Simulation summary

Fe2RhOsLa4Si8 (Cm) was studied in r2SCAN, where its avg. distance from Os to its 4 NNs equals 2.343 Å and its avg. distance from Rh to its 4 NNs equals 2.354 Å.
Within PBEsol, PdHfAs(10-10) surface (P-62m) (film 17.2 angstroms in thickness) is found to have a surface energy γ of 1.76 J/m^2.
A neutral magnesium vacancy (site 3 of 4) in CdMg4Te5 (Cm) (30-atom cell, chemical potentials of the pure elements) was studied in MACE-MPA-0+D3(BJ) (machine-learned potential), where its formation energy E_f equals 2.93 eV.
Within r2SCAN, a neutral nickel vacancy (site 1 of 5) in Ni14FeMn (P4/mmm) (32-atom simulation cell) is found to have a near-Fermi-level density of states (DOS, window half-width ≈ 0.4 eV) of 0.891 states/eV per atom, a spin polarization near EF of -66.17 %, a total magnetic moment per cell of 31.68 Bohr magnetons and a largest single-site spin moment (m_max) of 3.509 Bohr magnetons.
Within rev-vdW-DF2, Pb2SnCd3As3Sb3 (Cm) (remark: doubtful: it includes the strain energy of another functional's geometry) is found to have a ΔH_mix relative to CdSnAsSb (R3m) and CdPbAsSb (R3m) of -0.784 meV atom⁻¹.
Within r2SCAN, the (110) surface of MgPtPdAl (F-43m) (4.4 Å film) is found to have a work function φ of 4.21 eV.
Beryllium replacing iridium in IrGe4 (P3121) (1 in every 6 substituted) was studied in SevenNet-l3i5 (machine-learned potential), where its substitution energy equals 2.15 eV.
Within r2SCAN, Al2NAs (Pmn21) is found to have a mean atomic volume of 15.4 Å³/atom.